Task: estimate the PET-OMAD-S (machine-learned potential) result for pyrite-type CoPS.
Answer: bulk elastic modulus 160 GPa

Task: estimate the r²SCAN result for Ag4AlGa [Pmc21].
Answer: average volume per atom 16.7 A^3/atom

Q: What does MACE-MPA-0 (machine-learned potential) give for ilmenite ZnSnO₃?
A: The Hill-averaged shear modulus GH is 38.28 GPa, the E_VRH is 105.9 GPa, the C11 is 265.6 GPa, the C12 is 136.2 GPa, the C13 is 89.16 GPa and the C33 is 217.5 GPa.

Q: What does r2SCAN+SOC give for Pd₄Ag₂ZnHg [No. 123]?
A: The DOS near EF (about ±0.2 eV) is 0.239 states/eV per atom.

Q: What does GGA-PBEsol give for Mn2Ru5RhGa4 [Cm] (+2% biaxial strain in the (010) plane) (remark: not the ground state)?
A: The magnetic moment is 0.43 μB per atom.

Q: What does HSE06+D3 give for CF₄ [No. 15] (pressurized to 8 GPa) (remark: without LO-TO splitting)?
A: The highest-frequency Γ mode without LO–TO splitting is 1371 1/cm.

Q: What does GGA-PBEsol give for rock-salt BaS [No. 225] ((111) in-plane biaxial strain of +2.4%, no out-of-plane cell relaxation)?
A: The mean NN distance is 3.222 Å, the smallest first-neighbour distance of sulfur is 3.222 Å and the maximum first-shell S–neighbour separation r_max is 3.222 Å.

Task: estimate the r2SCAN+D3(BJ) result for Sn3SSe3Te2 [P3m1] (P3m1 order with 25% unlike pairs).
Answer: a-axis lattice constant 3.885 Å, length of lattice vector c 19.10 Å, crystallographic density Dx 5.855 g cm⁻³ and mean NN distance 2.751 Å

Q: What does GGA-PBEsol give for Ta₄ZnSnC₂ [No. 187]?
A: The DOS near EF (about ±0.2 eV) is 0.499 states/eV per atom.

Q: What does r²SCAN give for Ti2W5 [C2/m]?
A: The average volume per atom is 15.9 A^3/atom.

Task: estimate the PET-OMat-S (machine-learned potential) result for Co₃RuAl₂ [No. 8].
Answer: lowest optical phonon frequency at Γ (imaginary shown as negative) 102.3 1/cm

Q: What does r²SCAN give for Ba₄CuAuSi₆ [No. 42]?
A: The lowest optical phonon frequency at Γ (imaginary shown as negative) is 69.19 1/cm.

Q: What does r²SCAN give for LiVO₃ [No. 148]?
A: The strong-absorption onset (α = 10 μm⁻¹) is 3.130 eV, the optical reflectance for 589 nm light is 21.53 %, the n(589 nm) is 2.731, the k (589 nm) is 0.000, the n(193 nm) is 2.855 and the k (193 nm) is 1.240.

Q: What does HLE16 give for Cs3RbOI2 [Immm] (-1% biaxial strain in the (001) plane)?
A: The computed lowest direct bandgap is 2.458 eV.

Q: What does GGA-PBEsol give for DyInCu₃Au [No. 8] (in the unit cell of DyAgCu₃Au) (remark: doubtful)?
A: The DOS near EF (about ±0.2 eV) is 1.316 states/eV per atom.

Task: estimate the AM05 result for Co₃Pd₂Fe₃ [No. 156] (remark: doubtful: it includes the strain energy of another functional's geometry).
Answer: E_f 0.12 eV/atom

Task: estimate the r²SCAN result for PdCu₂Sn₄ [No. 166].
Answer: average volume per atom 20.4 A^3/atom

Q: What does AM05 give for Ti₂ZnGa [No. 123]?
A: The DOS near EF (about ±0.2 eV) is 0.914 states/eV per atom and the Fermi velocity averaged over the Fermi surface is 2.616 10⁵ m/s.

Task: estimate the AM05 result for TiTa₅Al₂ [No. 115] (in the unit cell of TiMo₅Al₂).
Answer: computed bandgap 0.00 eV

Task: estimate the rev-vdW-DF2 result for Co3Cu5 [P4mm].
Answer: DOS near EF (about ±0.2 eV) 0.769 states/eV per atom, spin polarization around the Fermi energy -56.64 % and largest local spin magnetic moment μ_spin 1.560 Bohr magnetons

Task: estimate the GGA-PBEsol result for Mg₂AgGaSeS₃ [No. 8].
Answer: E_f -0.93 eV/atom

Task: estimate the GGA-PBEsol result for C₄H₇BrINTe₂ [No. 9] (+2% uniaxial deformation along [001], cell otherwise fixed) (remark: doubtful).
Answer: electron effective mass 2.03 m_0

Task: estimate the PBE0 result for In₃Y₄BN₈ [No. 156] (pressurized to 2.5 GPa).
Answer: computed lowest direct bandgap 1.841 eV

Q: What does GGA-PBEsol give for Li₇Nb₁₂N₂₄ [No. 2]?
A: The crystallographic density Dx is 4.888 g cm⁻³, the mean NN distance is 1.920 Å, the a-axis lattice constant is 5.260 Å, the unit cell dimension b is 9.246 Å, the length of lattice vector c is 10.69 Å and the d_avg (N site to first-shell neighbours) is 2.139 Å.

Task: estimate the LDA result for Zn₂SnAs₃ [No. 8] (Cm ordering).
Answer: DOS near EF (about ±0.4 eV) 0.370 states/eV per atom

Task: estimate the HSE06 result for Fr₂TeCl₆ [No. 225] (under biaxial strain of +1.6% in the (110) plane).
Answer: computed bandgap 3.62 eV

Task: estimate the LDA (VWN) result for AgMnF₃ [No. 221] (in the unit cell of AgZnF₃).
Answer: DOS near EF (about ±0.2 eV) 0.205 states/eV per atom, spin polarization around the Fermi energy 68.19 % and largest local spin magnetic moment μ_spin 4.091 Bohr magnetons

Q: What does SevenNet-l3i5 (machine-learned potential) give for NdIrAs [No. 109]?
A: The E_f is -1.00 eV/atom.

When Mg (P63/mmc) is measured, the highest zone-centre phonon is 7.23 THz (hcp, 290 K, Γ3+ mode, from force-constant fit to measured phonon data).
Task: estimate the PET-OMat-S (machine-learned potential) result for hcp Mg [No. 194] (remark: without LO-TO splitting).
Answer: highest-frequency Γ mode without LO–TO splitting 245 1/cm

Task: estimate the HSE06 result for Mg₂Hg₂ZnTe₅ [No. 160] (remark: doubtful: it includes the strain energy of another functional's geometry).
Answer: E_f -0.40 eV/atom

Task: estimate the SevenNet-l3i5 (machine-learned potential) result for Zn₂Hg₂STe₃ [No. 160].
Answer: lowest optical phonon frequency at Γ (imaginary shown as negative) 20.59 1/cm

Task: estimate the SevenNet-0 (machine-learned potential) result for Ta4Al23 [P63/mmc].
Answer: bulk elastic modulus 95 GPa